Calculated properties

According to r²SCAN + spin-orbit coupling, holes in zincospiroffite (Zn2Te3O8) (remark: The holes are so heavy that they may hop rather than move in bands, which the calculation assumes) has a Seebeck coefficient at 300 K (doping 1e+18 per cm³) of 768 μV/K, a Seebeck coefficient at 300 K (doping 1e+19 per cm³) of 570 μV/K, a Seebeck coefficient at 300 K (doping 1e+20 per cm³) of 371 μV/K and a Seebeck coefficient at 300 K (doping 1e+21 per cm³) of 173 μV/K.
At the r²SCAN + spin-orbit coupling level, electrons in trigonal WAlYO6 [P-31c] shows a Seebeck coefficient at 300 K (doping 1e+18 per cm³) of -530 μV/K, a Seebeck coefficient at 300 K (doping 1e+19 per cm³) of -334 μV/K, a Seebeck coefficient at 300 K (doping 1e+20 per cm³) of -156 μV/K and a Seebeck coefficient at 300 K (doping 1e+21 per cm³) of -70 μV/K.
According to HSE06 + spin-orbit coupling, electrons in orthorhombic ordered ZnTe0.8S0.2 [Imm2] has a Seebeck coefficient at 300 K (doping 1e+18 per cm³) of -254 μV/K, a Seebeck coefficient at 300 K (doping 1e+19 per cm³) of -95 μV/K and a Seebeck coefficient at 300 K (doping 1e+20 per cm³) of -26 μV/K.
According to r²SCAN + spin-orbit coupling, electrons in monoclinic Ir2Ca2Si [C2/c] (remark: The undoped crystal's own electrons and holes change the coefficient by 10 μV/K or more up to 10²¹ per cm³ at 300 K, up to 10²¹ at 600 K and up to 10²¹ at 900 K, and the second set's often at heavier doping and lower temperature too. Those values hang on the overlap, and on giving electrons and holes the same relaxation time. HSE06 gives these bands no gap) has a Seebeck coefficient at 300 K (doping 1e+18 per cm³) of -9 μV/K, a Seebeck coefficient at 300 K (doping 1e+19 per cm³) of -9 μV/K, a Seebeck coefficient at 300 K (doping 1e+20 per cm³) of -9 μV/K and a Seebeck coefficient at 300 K (doping 1e+21 per cm³) of -6 μV/K.
According to HSE06 + spin-orbit coupling, holes in monoclinic In4P6N12S [Cm] has a Seebeck coefficient at 300 K (doping 1e+18 per cm³) of 621 μV/K, a Seebeck coefficient at 300 K (doping 1e+19 per cm³) of 423 μV/K, a Seebeck coefficient at 300 K (doping 1e+20 per cm³) of 233 μV/K and a Seebeck coefficient at 300 K (doping 1e+21 per cm³) of 76 μV/K.
At the r²SCAN + spin-orbit coupling level, holes in cubic U3SrK4O12 [Im-3m] shows a Seebeck coefficient at 300 K (doping 1e+18 per cm³) of 603 μV/K, a Seebeck coefficient at 300 K (doping 1e+19 per cm³) of 405 μV/K, a Seebeck coefficient at 300 K (doping 1e+20 per cm³) of 215 μV/K and a Seebeck coefficient at 300 K (doping 1e+21 per cm³) of 71 μV/K.
According to r²SCAN + spin-orbit coupling, holes in LaGa3(BO3)4 [R32] (remark: The holes are so heavy that they may hop rather than move in bands, which the calculation assumes) has a Seebeck coefficient at 300 K (doping 1e+18 per cm³) of 748 μV/K, a Seebeck coefficient at 300 K (doping 1e+19 per cm³) of 550 μV/K, a Seebeck coefficient at 300 K (doping 1e+20 per cm³) of 353 μV/K and a Seebeck coefficient at 300 K (doping 1e+21 per cm³) of 164 μV/K.
According to HSE06 + spin-orbit coupling, electrons in tetragonal CuLiO [I4/mmm] has a Seebeck coefficient at 300 K (doping 1e+18 per cm³) of -485 μV/K, a Seebeck coefficient at 300 K (doping 1e+19 per cm³) of -290 μV/K, a Seebeck coefficient at 300 K (doping 1e+20 per cm³) of -119 μV/K and a Seebeck coefficient at 300 K (doping 1e+21 per cm³) of -30 μV/K.
At the HSE06 + spin-orbit coupling level, electrons in orthorhombic InHg2CuS4 [Pmn21] shows a Seebeck coefficient at 300 K (doping 1e+18 per cm³) of -200 μV/K and a Seebeck coefficient at 300 K (doping 1e+19 per cm³) of -66 μV/K.
At the r²SCAN + spin-orbit coupling level, electrons in orthorhombic SnInAuSe3 [Cmcm] (remark: The undoped crystal's own electrons and holes change the coefficient by 10 μV/K or more up to 10¹⁹ per cm³ at 600 K and up to 10¹⁹ at 900 K, and the second set's often at heavier doping and lower temperature too. Those values hang on the gap, and on giving electrons and holes the same relaxation time. r2SCAN usually makes a gap too narrow. HSE06 gives these bands a gap of 0.63 eV) shows a Seebeck coefficient at 300 K (doping 1e+18 per cm³) of -460 μV/K, a Seebeck coefficient at 300 K (doping 1e+19 per cm³) of -269 μV/K, a Seebeck coefficient at 300 K (doping 1e+20 per cm³) of -117 μV/K and a Seebeck coefficient at 300 K (doping 1e+21 per cm³) of -30 μV/K.
At the r²SCAN + spin-orbit coupling level, holes in tetragonal AgThPO [P4/nmm] (remark: The undoped crystal's own electrons and holes change the coefficient by 10 μV/K or more up to 10¹⁸ per cm³ at 300 K, up to 10¹⁹ at 600 K and up to 10¹⁹ at 900 K, and the second set's often at heavier doping and lower temperature too. Those values hang on the gap, and on giving electrons and holes the same relaxation time. r2SCAN usually makes a gap too narrow. HSE06 gives these bands a gap of 0.30 eV) shows a Seebeck coefficient at 300 K (doping 1e+18 per cm³) of 155 μV/K, a Seebeck coefficient at 300 K (doping 1e+19 per cm³) of 142 μV/K and a Seebeck coefficient at 300 K (doping 1e+20 per cm³) of 64 μV/K.
At the r²SCAN + spin-orbit coupling level, holes in tetragonal CrZnMg2N4 [I-42m] (remark: The undoped crystal's own electrons and holes change the coefficient by 10 μV/K or more up to 10¹⁹ per cm³ at 900 K, and the second set's often at heavier doping and lower temperature too. Those values hang on the gap, and on giving electrons and holes the same relaxation time. r2SCAN usually makes a gap too narrow. HSE06 gives these bands a gap of 1.91 eV) shows a Seebeck coefficient at 300 K (doping 1e+18 per cm³) of 714 μV/K, a Seebeck coefficient at 300 K (doping 1e+19 per cm³) of 516 μV/K, a Seebeck coefficient at 300 K (doping 1e+20 per cm³) of 319 μV/K and a Seebeck coefficient at 300 K (doping 1e+21 per cm³) of 135 μV/K.